Computed values

## stack of ZrO2 (monoclinic, (010) orientation) between TiN(001) electrodes with its oxygen content raised by 5.5 atoms/nm², O atom (bonded to 1 Ti at 1.95 Å and 2 Zr at 1.99 to 2.49 Å; 2.8 Å from the defect's centre; 2.0 Å into the monoclinic ZrO2(010) from the electrode's outer plane) at F on N's site (in the electrode's outer plane) in a stack
PBEsol ΔSCF on r2SCAN geometries results
remark: atoms' shifts narrowly missed their lab check; one small model of the interface
defect-induced shift in the O 1s binding energy of the same atom: -0.31 eV
O 1s binding-energy shift excluding final-state screening, vs. the same atom with no defect: -0.25 eV
final-state contribution to the O 1s core-level shift relative to the same atom without the defect: -0.06 eV